Computed values

intermetallic Ti$_{3}$FeCo$_{2}$ (P4/mmm) / r2SCAN / normalized volume derivative of the magnetic moment, (V/M)(dM/dV): 2.98 / inverse volume compressibility: 149 GPa
lanthanum cobalt gold germanide (LaCoAuGe$_{2}$) (I-4m2) / r2SCAN / normalized volume derivative of the magnetic moment, (V/M)(dM/dV): 0.55 / inverse volume compressibility: 103 GPa
intermetallic FeCoPd$_{4}$ (P4/mmm) / r2SCAN / normalized volume derivative of the magnetic moment, (V/M)(dM/dV): 0.08 / inverse volume compressibility: 174 GPa
intermetallic LaFe$_{2}$Al$_{8}$ (Pbam) / r2SCAN / normalized volume derivative of the magnetic moment, (V/M)(dM/dV): 3.73 / inverse volume compressibility: 96.4 GPa
Ti5Al2Sn (I4/mmm) / r2SCAN / normalized volume derivative of the magnetic moment, (V/M)(dM/dV): 9.70 / inverse volume compressibility: 115 GPa
ZrTiNb2 (P4mm) / r2SCAN / normalized volume derivative of the magnetic moment, (V/M)(dM/dV): 3.81 / inverse volume compressibility: 121 GPa
intermetallic Sc$_{8}$FeGa$_{3}$ (P6$_{3}$mc) / r2SCAN / normalized volume derivative of the magnetic moment, (V/M)(dM/dV): 3.54 / inverse volume compressibility: 69.9 GPa
gadolinium yttrium nitride (Gd$_{2}$YN$_{3}$) (P-3m1) / r2SCAN / normalized volume derivative of the magnetic moment, (V/M)(dM/dV): -0.02 / inverse volume compressibility: 162 GPa